DFT results

According to r2SCAN meta-GGA, hexagonal CaAs (P-62m) (elements: metals) (remark: another defect is cheaper) has a formation energy E_f of the most favorable swap defect between two different elements of 6.37 eV.

At the r2SCAN meta-GGA level, rock-salt PbTe (Fm-3m) (elements: metals) shows a formation energy E_f of the most favorable swap defect between two different elements of 2.63 eV.

At the r2SCAN meta-GGA level, orthorhombic AlPtY (Pnma) shows a formation energy E_f of the most favorable swap defect between two different elements of 1.86 eV.

At the r2SCAN meta-GGA level, tetragonal Fe5SiB2 (I4/mcm) shows a formation energy E_f of the most favorable swap defect between two different elements of 1.48 eV.

At the r2SCAN meta-GGA level, rhombohedral Ga2BeAg2O5 (R3m) (elements: metals) shows a formation energy E_f of the most favorable swap defect between two different elements of 0.91 eV.

According to r2SCAN meta-GGA, Co2Al9 (P21/c) has a formation energy E_f of the most favorable swap defect between two different elements of 2.22 eV.

According to r²SCAN+rVV10, cubic Bi4Cu3La3 (I-43d) (elements: metals) (remark: another defect is cheaper) has a formation energy E_f of the most favorable swap defect between two different elements of 4.62 eV.

According to r2SCAN meta-GGA, orthorhombic OsY3 (Pnma) (elements: metals) has a formation energy E_f of the most favorable swap defect between two different elements of 4.24 eV.

At the r²SCAN+rVV10 level, monoclinic Pr3SbSe3 (C2) shows a formation energy E_f of the most favorable swap defect between two different elements of 6.37 eV.

According to r²SCAN+rVV10, orthorhombic GeOsSe (Pmn21) (elements: metals) has a formation energy E_f of the most favorable swap defect between two different elements of 5.11 eV.

At the r2SCAN meta-GGA level, naquite (FeSi) shows a formation energy E_f of the most favorable swap defect between two different elements of 2.26 eV.

According to r2SCAN meta-GGA, alpha-Sn4Ir (elements: metals) has a formation energy E_f of the most favorable swap defect between two different elements of 2.89 eV.

At the r2SCAN meta-GGA level, tetragonal Sn4Cu4Ti3 (I-42m) (elements: metals) shows a formation energy E_f of the most favorable swap defect between two different elements of 1.95 eV.

At the r²SCAN+rVV10 level, monoclinic TaNaTe2 (P21/m) shows a formation energy E_f of the most favorable swap defect between two different elements of 3.43 eV.

At the r2SCAN meta-GGA level, tetragonal VLi3Se4 (I-42m) (elements: metals) shows a formation energy E_f of the most favorable swap defect between two different elements of 2.64 eV.

According to r2SCAN meta-GGA, chalcopyrite ZnSiAs2 has a formation energy E_f of the most favorable swap defect between two different elements of 1.16 eV.

At the r2SCAN meta-GGA level, cubic AuCa2Sb (Fm-3m) (elements: metals) shows a formation energy E_f of the most favorable swap defect between two different elements of 1.16 eV.

At the r²SCAN+rVV10 level, orthorhombic ThTeSe (Pnma) (elements: metals) shows a formation energy E_f of the most favorable swap defect between two different elements of 7.78 eV.

At the r2SCAN meta-GGA level, rhombohedral Sc2TeS2 (R-3m) (elements: metals) shows a formation energy E_f of the most favorable swap defect between two different elements of 6.64 eV.

At the r2SCAN meta-GGA level, tetragonal TiSmGe (P4/nmm) (elements: metals) shows a formation energy E_f of the most favorable swap defect between two different elements of 2.09 eV.

At the r2SCAN meta-GGA level, orthorhombic Zn2Sr (Imma) (elements: metals) shows a formation energy E_f of the most favorable swap defect between two different elements of 3.03 eV.

At the r2SCAN meta-GGA level, Rb2Zn2ThSeS4 (Cmcm) (elements: metals) (remark: another defect is cheaper) shows a formation energy E_f of the most favorable swap defect between two different elements of 1.96 eV.

At the r2SCAN meta-GGA level, orthorhombic Mn6B5C (Amm2) (elements: metals) (remark: another defect is cheaper) shows a formation energy E_f of the most favorable swap defect between two different elements of 4.61 eV.

At the r2SCAN meta-GGA level, tetragonal Lu5Ge3 (I4/mcm) (remark: another defect is cheaper) shows a formation energy E_f of the most favorable swap defect between two different elements of 4.18 eV.